First-principles data

We ran DFT-PBEsol on Cr7Ge in Im-3m (far pair) (remark: doubtful) and found that its minimum Ge–Ge separation is 4.944 angstrom.